Simulation summary

According to PBEsol, a neutral Ge vacancy (site 2 of 3) in Sn3Si4Ge7 (R3) (28-atom cell) (remark: doubtful: a label or description may not fit the structure that was computed) has a net μ_spin per cell of 0.239 Bohr magnetons and a highest spin moment of any atom of 0.034 Bohr magnetons.
According to r²SCAN, Mn2IrRh2PtAlGa (I212121) (remark: doubtful: it includes the strain energy of another functional's geometry) has a mixing energy relative to Mn2IrRh2PtAl2 and Mn2IrRh2PtGa2 in the P-4m2 structure of -0.755 meV per atom.